{"compound": "rutile TiO₂ codoped with 2 Sc_Ti and 2 Sb_Ti per 8 f.u.", "system": "lowest-energy config. found, stress = 0, SG C2/m, ideal rutile axes a ≤ b", "method": "PBEsol on r2SCAN+rVV10 geometries", "remark": "not checked against measurements", "mean Born effective charge Z*aa of Ti [e]": 5.87, "average Ti Born charge Z* parallel to b [e]": 5.87, "mean cc component of the Born effective charge tensor of Ti [e]": 6.55, "mean Born effective charge Z*aa of Sc [e]": 3.93, "average Sc Born charge Z* parallel to b [e]": 3.93, "mean cc component of the Born effective charge tensor of Sc [e]": 5.15}